Simulation summary

1. Si, C interstitial (C_i), charge +1, spin 1/2, about C2v symmetry, nucleus: Si with 4 Si at 2.34 to 2.36 Å, 3.29 Å from the atom with the most spin, mean of 4 alike: hybrid DFT (HSE06) (remark: the isotropic part lacks core polarization) isotropic part of the ²⁹Si hyperfine tensor -26.5 MHz, A_dip(²⁹Si) (A∥ = A_iso + 2A_dip) -4.96 MHz